First-principles data

Calculations on C8H24As6BiN2RbS12 (No. 148) with r²SCAN shifted to the HSE06 gap + spin-orbit coupling yield a refractive index at long wavelengths of 2.34, an electronic permittivity of 5.45, a refractive index at 589 nm of 2.55, a birefringence at long wavelengths of 0.293, a birefringence at 589 nm of 0.398 and a Abbe number of 5.0.

Calculations on Na4PdU3N8 (No. 12) with hybrid DFT (HSE06) yield a calculated band gap with spin-orbit coupling of 1.83 eV.